Simulation summary

AM05 run on Ba2AuO2Cl in R-3m finished: average volume per atom = 25.7 Å³/atom
r²SCAN run on ordered Zn1.5Cd0.5As2O7 in P1 finished: electron effective mass = 0.31 m0
r²SCAN run on double perovskite Ba2YOsO6(1 1 0) slab, film 5.9 angstroms in thickness (remark: not the ground state) finished: surface energy γ = 1.51 J/m^2
vdW-DF-C09 run on CaLa2P(11-20) slab in R-3m, film 6.0 angstroms in thickness (remark: doubtful: it includes the strain energy of another functional's geometry) finished: surface energy γ = 1.00 J/m^2
r²SCAN run on PbCd2ZnSe4 in Cm finished: heat of formation = -0.66 eV atom⁻¹
HSE06 run on MnCuGa in P-62m, (10-10) surface, 20.1 Å film finished: N(E) within ~0.2 eV of E_F = 0.283 states/eV per atom, spin polarization around the Fermi energy = -21.76 %, maximum local spin moment = 4.320 μB
PET-OMAD-S (machine-learned potential) run on PtZnIn(1 1 0) slab in F-43m, film 4.3 angstroms in thickness finished: surface energy γ = 0.94 J/m^2
r²SCAN run on Nb2Mo3 in R-3m, neutral Mo vacancy (next to 4 Mo and 4 Nb), cell size N_atoms = 35 finished: mean radial displacement of the defect's first coordination shell (positive outward) = -0.032 angstrom, max. displacement of host atoms = 0.079 angstrom
HSE06 run on Cd3PCl3 in Pm, Li substituting for Cd (site 2 of 3), 1-in-12 replacement (remark: doubtful: it includes the strain energy of another functional's geometry) finished: energy of substitution = -0.23 eV
MACE-MPA-0 (machine-learned potential) run on RbCuC2 in P42/mmc, Sr substituting for Rb, 1-in-8 replacement finished: energy of substitution = -0.34 eV
PET-OMat-S (machine-learned potential) run on RhCo2NiAg2 in P1 finished: Voigt–Reuss–Hill shear modulus = 49.87 GPa, Young's modulus (Voigt–Reuss–Hill average) = 133.7 GPa, max. Γ phonon freq. (computed cell) = 268.6 cm⁻¹, enthalpy of mixing ΔH_mix from the Cm end members RhCo3Ag2 and RhNi3Ag2 = 2.738 meV/atom, ν (Hill average) = 0.340, polycrystalline longitudinal elastic wave velocity v_l = 4.562 km s⁻¹
HSE06 run on Mg2CuTeO6 in P1 finished: calculated widest DOS gap near the Fermi level E_F = 3.598 eV, calculated energy gap between occupied and unoccupied states = 3.598 eV, maximum local spin moment = 0.779 μB
WC run on MgTiIrAl(1 1 0) slab in F-43m, film 13.1 angstroms in thickness (remark: doubtful: it includes the strain energy of another functional's geometry) finished: surface energy γ = 1.92 J/m^2
r²SCAN run on Rh5Ge2Si in Pbam, (100) surface, 13.4 Å film finished: electron work function = 4.53 eV
HISS run on Ca5Sn2Sb in I4/mcm finished: N(E) within ~0.4 eV of E_F = 0.237 states/eV per atom
r²SCAN run on La4NiPt3Sn2 in Cm finished: mean Ni–neighbor distance (9 nearest neighbors) = 2.963 angstrom, mean Pt–neighbor distance (9 nearest neighbors) = 3.003 angstrom